First-principles data

We ran r2SCAN on Ca2CoIr2 [Immm] and found that its formation energy from the elements is -0.36 eV atom⁻¹.
When Lu5Ge3O [I4/mcm] is calculated with r2SCAN, the average Bader volume per Lu atom is 16.1 Å³, the average Bader volume per Ge atom is 31.7 Å³ and the average Bader volume per O atom is 12.8 Å³.
When CsCl-type MgY is calculated with r2SCAN (remark: metallic, and in good metals electrons carry most of the heat), the electronic part of the thermal conductivity at 300 K derived from the electrical resistivity via the W–F law is 24 W/m·K, the ratio of bulk to shear moduli (K/G) is 1.73, the P-wave velocity V_P is 4.81 km s⁻¹, the shear sound velocity is 2.75 km s⁻¹, the average elastic wave velocity v_m is 3.05 km s⁻¹, the Debye temperature (Θ_D) is 300 K and the lower limit of lattice thermal conductivity is 0.63 W/m·K.
We ran r2SCAN on CaYAu2In4 [Amm2] and found that its reflectivity at 450 nm is 61 %, its reflectivity at 550 nm is 61 %, its reflectivity at 633 nm is 60 % and its reflectivity at 650 nm is 60 %.
When VCrS3 [P21/m] is calculated with r2SCAN, the maximum integrated spin magnetization within an atomic sphere is 2.69 Bohr magnetons.
We ran r2SCAN on Ga5InSr5 [P-6m2] and found that its Fermi-level density of states is 0.59 per eV per atom.
When SnMgK2Se4 [I-42m] is calculated with r²SCAN + SOC, the VB spin splitting is 0.00 meV and the conduction-electron spin splitting is 0.00 meV.
When gamma′-AlCu3 is calculated with r2SCAN, the lightness (L*) is 87, the CIE 1976 a* coordinate is 2, the CIELAB b* (+ yellow, − blue) is 30 and the chroma C* is 30.